The (100) surface of AgIn (C2/m) (9.8 Å film) was studied in vdW-DF-C09, where its surface energy equals 0.8 J/m2.

Within DFT-PBEsol, the (101) surface of PdPb2 (No. 140) (film 9.1 angstroms in thickness) (remark: doubtful: it includes the strain energy of another functional's geometry) is found to have a surface energy of 0.7 J/m2.

Within PET-MAD-S 1.6 (machine-learned potential), the (110) surface of ReTe2 (rhenium ditelluride) (No. 205) (film 4.6 angstroms in thickness) is found to have a surface energy of 0.8 J/m2.

The (11-20) surface of wurtzite zinc(II) sulfide (film 3.8 angstroms in thickness) was studied in PET-MAD-S 1.6 (machine-learned potential), where its surface energy equals 0.4 J/m2.

Within DFT-PBEsol, the (001) surface of rock-salt PbTe (Fm-3m) (9.6 Å film) is found to have a surface energy of 0.3 J/m2.

The (001) surface of PdSb2 (palladium diantimonide) (No. 205) (film 6.5 angstroms in thickness) was studied in PET-OMat-S (machine-learned potential), where its surface energy equals 0.5 J/m2.

The (010) surface of InAlO3 (Cc) (6.1 Å film) was studied in SevenNet-0 (machine-learned potential), where its surface energy equals 1.1 J/m2.

The (101) surface of RuNiSi4 (P4/mmm) (12.7 Å film) was studied in MACE-MPA-0 (machine-learned potential), where its surface energy equals 1.1 J/m2.

Within DFT-PBEsol, the (110) surface of FeCo (Pm-3m) (9.9 Å film) is found to have a surface energy of 2.6 J/m2.

Within SevenNet-0 (machine-learned potential), the (001) surface of C54 titanium disilicide (No. 70) (film 6.4 angstroms in thickness) is found to have a surface energy of 1.3 J/m2.

Within DFT-PBE, the (11-20) surface of ordered In0.6Ga0.4P0.2As0.8 (No. 160) (film 6.3 angstroms in thickness) is found to have a surface energy of 0.5 J/m2.

The (001) surface of PdAs2 (Pa-3) (6.0 Å film) was studied in DFT-PBEsol, where its surface energy equals 0.9 J/m2.